First-principles data

Calculations on a surface Ga atom (bonded to 3 As, and to N of the adsorbate; 0.2 Å below the adsorbate-free surface's top heavy atom) beside intact adsorbed ZrCp(NMe2)3 on bare GaAs (110) substrate (0.74 nm⁻² coverage) with r2SCAN ΔSCF on r2SCAN+rVV10 geometries (remark: its lab check passed, but had no case like this; its calibration, in a metal, may not carry over) yield a Ga 2p3/2 core ionization energy (relative to the vacuum level of the surface with no adsorbate, calibrated using one experimental peak) of 1121.61 eV.
With PBEsol ΔSCF on r2SCAN+rVV10 geometries, we obtain for a surface Ga atom (bonded to 3 As, and to F of the adsorbate; 2.7 Å below the adsorbate-free surface's top heavy atom) beside reacted NF3 (split into F2N (on As) and F (on Ga and In)) on bare In0.5Ga0.5As(110) (coverage 0.69 per nm²) (remark: its lab check passed, but had no case like this; the alloy is an ordered stand-in; its calibration, in a metal, may not carry over; other products may be lower) a Ga 2p3/2 core ionization energy (relative to the vacuum level of the surface with no adsorbate, calibrated using one experimental peak) of 1121.87 eV.